First-principles data

| compound | system | method | remark | result |
|---|---|---|---|---|
| α-cristobalite SiO₂(101) with 2.4 -OSi(CH3)3 nm⁻² and 2.4 OH nm⁻² | etch step (*O)Si(CH3)3 + HF(g) + MeOH(g) → (*O)SiF(CH3)2 + CH3OH(g) + CH4(g) (HF replacing CH3, with MeOH as the proton's relay), 1.63 nm² surface cell | r²SCAN+rVV10 | this method missed its lab check on barriers | Ea from the adsorbed state 2.20 eV; energy of the transition state relative to the isolated reactants 0.84 eV; reverse activation barrier relative to the adsorbed products 3.63 eV |
| ferroelectric orthorhombic hafnium oxide | complex formed by the hydrogen interstitial and a tantalum dopant on a hafnium site, charge -1, spin 1/2, about C1 symmetry, nucleus: O with 3 Hf at 2.05 to 2.14 Å and 1 Ta at 2.73 Å, 2.73 Å from the atom with the most spin | DFT-HSE06 | the electron may be partly the host's own | l = 1 component of the spin population in the atom's PAW sphere 0.003 electrons |